Calculations on the (11-20) facet of GaInPAs (R3m) (6.2 Å film) with r²SCAN+D3(BJ) yield an E_surf of 0.88 J/m2.